compound, symmetry, system, theory, remark, result
ZnCdSi2P3As, P1, -, LDA, -, directionally averaged hole effective mass (harmonic mean) 0.269 m0; energy relative to the composition-weighted average of Zn2Si2P3As and Cd2Si2P3As in their C2 forms 10.23 meV atom⁻¹
Ta3Cr, Immm, -, r²SCAN, -, volume 16.4 A^3/atom
pyrochlore Lu2Zr2O7, Fd-3m, -, MACE-MPA-0 (machine-learned potential), without LO-TO splitting, ω_max(Γ) 762 1/cm
BaMnZnF6, #149, -, MACE-MPA-0 (machine-learned potential), -, G_VRH 19.48 GPa; Young's modulus (Voigt–Reuss–Hill average) 52.26 GPa; second-order elastic constant C11 89.91 GPa; second-order elastic constant C12 49.89 GPa; second-order elastic constant C13 39.22 GPa; second-order elastic constant C33 67.54 GPa
SrAgLaIn, #99, -, r²SCAN, -, volume 30.4 A^3/atom
CdZnTe2, #25, -2% equibiaxial strain in (001), PBEsol, -, E(ε) − E(0) 4.132 meV atom⁻¹; mean in-plane stress σ_∥ (positive = tensile) -1.092 GPa
half-Heusler NbRhSn, -, -, PBEsol, -, ΔH_f -0.51 eV atom⁻¹
Mo4C3, R3m, -, LDA, -, D(E) averaged from about 0.2 eV below to about 0.2 eV above E_F 0.539 states/eV per atom